Q: What does HSE06 + spin-orbit coupling give for electrons in YOF (Pnma)?
A: The S (900 K, doping 1e+18 cm⁻³) is -857 μV K⁻¹, the S (900 K, doping 1e+19 cm⁻³) is -659 μV K⁻¹, the S (900 K, doping 1e+20 cm⁻³) is -460 μV K⁻¹ and the S (900 K, doping 1e+21 cm⁻³) is -262 μV K⁻¹.

Q: What does r2SCAN + spin-orbit coupling give for holes in Sr3ZnNb2O9 (P-3m1)?
A: The S (900 K, doping 1e+18 cm⁻³) is 849 μV K⁻¹, the S (900 K, doping 1e+19 cm⁻³) is 650 μV K⁻¹, the S (900 K, doping 1e+20 cm⁻³) is 452 μV K⁻¹ and the S (900 K, doping 1e+21 cm⁻³) is 254 μV K⁻¹.